Computed values

## YBiSe (space group P4/nmm), (100) slab, 4.2-Å-thick slab
HSE06 hybrid DFT results
calculated band gap: 1.38 eV

## L21 HfNi2Sn
PBEsol+DMFT results
maximum long-time d-shell magnetic moment in the paramagnetic phase: 0.052 μ_B
maximum equal-time d-shell moment: 0.970 μ_B

## FeW7B4 (space group Imma), middle pair
DFT (PBEsol) results
near-Fermi-level density of states (DOS, window half-width ≈ 0.4 eV): 0.584 states/eV per atom
spin polarization near the Fermi level: -5.01 %
M_tot per cell: 2.249 μ_B
largest local magnetic moment (spin contribution): 1.019 μ_B

## Ga4GeSb2Te (space group I-42m), (100) slab, 6.0-Å-thick slab
HSE06 hybrid DFT results
calculated band gap: 0.69 eV

## FeCoNiAu3 (space group Pm)
PBEsol+DMFT results
maximum long-time d-shell magnetic moment in the paramagnetic phase: 2.676 μ_B
maximum equal-time d-shell moment: 2.821 μ_B

## ordered Sn0.375Si0.125Ge0.5 (space group Pmm2), indium at the tin position (In(Sn)) (next to 2 Ge and 2 Sn), sublattice concentration 1/12
DFT-LDA results
near-Fermi-level density of states (DOS, window half-width ≈ 0.4 eV): 0.125 states/eV per atom

## CsKZnSn (space group Ama2), (010) surface, 12.3 Å film
HSE03+SOC results
remark: doubtful: it includes the strain energy of another functional's geometry
surface energy: 0.36 J m-2

## B7N4P3 (space group Imm2), silicon at the boron position (Si(B)) (site 5 of 7), 14.3% Si doping
WC results
calculated electronic gap between occupied and empty levels: 0.000 eV

## Nb4ZnSnC2 (space group P-6m2), neutral tin-on-niobium antisite (Sn(Nb)) (site 1 of 2), supercell size: 32 atoms
optPBE-vdW results
near-Fermi-level density of states (DOS, window half-width ≈ 0.4 eV): 0.525 states/eV per atom

## Zr2TiSn2Se10 (space group C2/m), neutral Se vacancy (next to 2 Ti and 1 Zr), 30-atom cell, from the pure elements
r²SCAN+rVV10 results
remark: doubtful: it includes the strain energy of another functional's geometry
E_form: 2.55 eV

## TaIrNiZn (space group I-4m2), (100) slab, 5.8-Å-thick slab
r2SCAN meta-GGA results
surface energy: 2.59 J m-2

## Zr3Ti3Ge2Si (space group P31m), antimony at the germanium position (Sb(Ge)), sublattice concentration 1/12
DFT (PBEsol) results
near-Fermi-level density of states (DOS, window half-width ≈ 0.4 eV): 0.707 states/eV per atom